According to SCAN+rVV10, hexagonal LaPdAl [#187] has a theoretical E_g of 0.00 eV.
At the GW (G0W0 from r²SCAN) level, monoclinic diindium trioxide [#12] (+3% biaxial strain in (001), no Poisson relaxation) shows a theoretical E_g of 1.43 eV. As measured, unstrained In2O3 (cubic, Ia-3) has a band gap of 2.8 eV.
According to OFR2, orthorhombic TiNbRu3Al3 [#25] has a theoretical E_g of 0.00 eV.
According to GGA-PBEsol, tetragonal MgCdHg2Se4 [#121] (biaxial ε_∥ = +3%, (110) plane) has a theoretical E_g of 0.00 eV.
According to SCAN, D022 NbNi3 (biaxial ε_∥ = +1.5%, (001) plane) has a theoretical E_g of 0.00 eV.
According to r²SCAN, monoclinic Sc2CoGaGe [#12] (uniaxial strain ε = -1.5% along [100]) has a theoretical E_g of 0.00 eV.
According to r²SCAN+D3(BJ), triclinic C18H10S4 [#2] (at 4 GPa) has a theoretical E_g of 0.73 eV.
According to HLE17, C4Br4S3 [P-1] has a theoretical E_g of 1.72 eV.
According to MS0, trigonal CoPt [#164] (biaxial ε_∥ = -0.5%, (0001) plane) has a theoretical E_g of 0.00 eV. Experiment gives unstrained CoPt (phase not stated) a band gap of 0 eV (metallic, no gap).
At the GGA-PBEsol level, rhombohedral BaCa2Ag2Ga2 [#166] shows a theoretical E_g of 0.00 eV.
According to HSE, RbNaCdTe2 [P2/m] has a theoretical E_g of 2.27 eV.
According to HSE, trigonal CsCrSO6 [#149] (parallel spins) has a theoretical E_g of 2.02 eV.
According to r²SCAN, tetragonal Cu2CdHfSe4 [#121] has a theoretical E_g of 1.20 eV.
According to HSE, triclinic Ta3NbO6 [#2] (uniaxial strain ε = +1.2% along [100]) has a theoretical E_g of 0.90 eV.
At the LDA level, In2Tl2Al3Bi7 [R3m] shows a theoretical E_g of 0.00 eV.
According to HSE, MnVSe3 [P21/m] (+2.25% biaxial strain in the (001) plane) has a theoretical E_g of 0.00 eV.
At the HSE12s level, URh2Ge2 [I4/mmm] (+2.4% uniaxial strain along [100]) shows a theoretical E_g of 0.00 eV. When unstrained URh2Ge2 (phase not stated) is measured, the band gap is 0 eV (a metal, no gap).
At the GW (G0W0 from PBE) level, delafossite CuInO2 [R-3m] (-1.5% uniaxial strain along [1-100]) shows a theoretical E_g of 1.46 eV.
At the HISS level, tetragonal K3MnCl5 [#140] (FM ordering) shows a theoretical E_g of 6.12 eV.
At the HSEsol level, orthorhombic AgYS2 [#38] shows a theoretical E_g of 2.46 eV.
According to LDA, trigonal Ni2Cu [#164] has a theoretical E_g of 0.00 eV.
At the LDA (VWN)+SOC level, Cd2Pb3S3Se2 [R-3m] shows a theoretical E_g of 0.53 eV.
According to HSE, cubic V3Al [#223] has a theoretical E_g of 0.00 eV. In experiments on it, the band gap is 0 eV (A15, a metal, no gap).
According to r²SCAN, cubic CoCu4In [#216] has a theoretical E_g of 0.00 eV.